{"formula": "SrHN", "sg": "I4mm", "case": "(100) surface, 9.4 Å film", "xc": "DFT-HSE06", "separation of the film's two opposite outermost atomic planes [Å]": 9.153, "minimum interatomic distance [Å]": 1.027}
{"formula": "YbIn3", "sg": "Pm-3m", "case": "(111) surface, 13.2 Å film", "xc": "DFT-r2SCAN", "remark": "doubtful", "separation of the film's two opposite outermost atomic planes [Å]": 10.90}
{"formula": "orthorhombic CsHO", "sg": "Pnma", "case": "(100) facet, 11.0 Å film", "xc": "DFT-HSE06", "separation of the film's two opposite outermost atomic planes [Å]": 10.62, "minimum interatomic distance [Å]": 0.961}
{"formula": "tetragonal Cs₂NiH₄", "sg": "I4/mmm", "case": "(100) facet, 9.1 Å film", "xc": "DFT-HSE06", "separation of the film's two opposite outermost atomic planes [Å]": 8.126, "minimum interatomic distance [Å]": 1.520}
{"formula": "orthorhombic FrHPo", "sg": "Amm2", "case": "(010) facet, 9.4 Å film", "xc": "DFT-r2SCAN", "separation of the film's two opposite outermost atomic planes [Å]": 6.547, "minimum interatomic distance [Å]": 0.753}
{"formula": "cubic HfNH", "sg": "F4̄3m", "case": "(110) facet, 8.7 Å film", "xc": "DFT-HSE06", "separation of the film's two opposite outermost atomic planes [Å]": 7.681, "minimum interatomic distance [Å]": 1.917}
{"formula": "hexagonal YH₂Cl", "sg": "P6/mmm", "case": "(112̄0) facet, 11.4 Å film", "xc": "DFT-r2SCAN", "separation of the film's two opposite outermost atomic planes [Å]": 10.33, "minimum interatomic distance [Å]": 2.065}
{"formula": "Rb2HOCl", "sg": "P21/m", "case": "(010) surface, 6.6 Å film", "xc": "DFT-HSE06", "separation of the film's two opposite outermost atomic planes [Å]": 5.620, "minimum interatomic distance [Å]": 0.961}
{"formula": "tetragonal Rb₂PdH₄", "sg": "I4/mmm", "case": "(100) facet, 9.0 Å film", "xc": "DFT-HSE06", "separation of the film's two opposite outermost atomic planes [Å]": 8.205, "minimum interatomic distance [Å]": 1.628}
{"formula": "orthorhombic RbH₂OF", "sg": "Pnma", "case": "(010) facet, 8.3 Å film", "xc": "DFT-PBEsol", "separation of the film's two opposite outermost atomic planes [Å]": 6.653, "minimum interatomic distance [Å]": 1.002}
{"formula": "IrAu2Zn5", "sg": "I4/mmm", "case": "(100) surface, 6.0 Å film", "xc": "DFT-r2SCAN", "remark": "doubtful: the cells may differ in a second way, such as a distortion that only some of them made, so their differences needn't come from the stated change", "separation of the film's two opposite outermost atomic planes [Å]": 4.638}
{"formula": "hexagonal HoH₃O₃", "case": "(0001) facet, 3.5 Å film", "xc": "DFT-PBEsol", "separation of the film's two opposite outermost atomic planes [Å]": 3.999, "minimum interatomic distance [Å]": 0.967}
{"formula": "Na2LiCoH6", "sg": "P-3m1", "case": "(11-20) surface, 10.0 Å film", "xc": "DFT-HSE06", "separation of the film's two opposite outermost atomic planes [Å]": 9.486, "minimum interatomic distance [Å]": 1.537}
{"formula": "tetragonal CaMnAsH", "sg": "P4/nmm", "case": "(100) facet, 7.6 Å film", "xc": "DFT-PBEsol", "separation of the film's two opposite outermost atomic planes [Å]": 6.013, "minimum interatomic distance [Å]": 2.178}
{"formula": "NdCu2In", "sg": "Fm-3m", "case": "(110) surface, 4.7 Å film", "xc": "DFT-PBEsol", "remark": "doubtful", "separation of the film's two opposite outermost atomic planes [Å]": 3.059, "minimum interatomic distance [Å]": 2.571}
{"formula": "Ti2Ta5", "sg": "I4/mmm", "case": "(100) surface, 6.5 Å film", "xc": "DFT-r2SCAN", "remark": "doubtful: the cells may differ in a second way, such as a distortion that only some of them made, so their differences needn't come from the stated change", "separation of the film's two opposite outermost atomic planes [Å]": 5.248}